First-principles data

According to DD-PBE0 on HSE06 geometries, the Ag(Zn) defect in zincite (ZnO) (charge 0, spin 1/2, about C3v symmetry, nucleus: Zn with 4 O at 1.95 to 1.98 Å, 3.23 Å from the atom with the most spin, mean of 3 alike) has a CQ(⁶⁷Zn) of 2.94 MHz and a site spin magnetisation (Voronoi-cell integration) of 0.003 electrons. According to r²SCAN on HSE06 geometries, the N(O)-Zn(Ga) associate in InGaZnO₄ (space group P2/m) (Ga and Zn ordered in rows, charge +1, spin 1/2, on the O site with 2 Ga and 2 Zn at a mean 1.99 Å, about Cs symmetry, nucleus: Zn with 4 O at 1.98 to 2.20 Å and 1 N at 2.20 Å, 2.2 Å from the atom with the most spin, mean of 2 alike) (remark: this charge is never the stable one) has a CQ(⁶⁷Zn) of 20.5 MHz and a site spin magnetisation (Voronoi-cell integration) of 0.033 electrons.